1. CH₃-terminated Si(111) (one CH₃ per top-layer Si), etch step (*Si)3Si(CH3) + H2O(g) + H2O(g) → (*Si)2Si(CH3)(OH) + *SiH + H2O(g) (H2O breaking the Si-Si back bond, with a second H2O as the proton's relay), 1.15 nm² slab model: HSE06-D3(BJ)//r²SCAN+rVV10 with a CCSD(T) cluster correction (remark: r2SCAN+rVV10 missed its lab check on barriers; a higher saddle may lie on the way; the saddle covers only a later part of the step; the saddle covers only part of the step) reverse barrier (from the adsorbed products) 2.83 eV
2. α-cristobalite SiO2(101) with 4.9 single silanols per nm², reaction O-Hf(NEt2)3* → O-HfH(NEt2)2* + EtN=CHMe (β-hydride elimination; following O-H* + Hf(NEt2)4 → O-Hf(NEt2)3* + HNEt2; the grafted Hf is bonded to one O and one OH of the surface), 1.63 nm² cell: rev-vdW-DF2//r²SCAN+rVV10 (remark: not checked against measurements; other bonds change too) reverse barrier (from the adsorbed products) 0.13 eV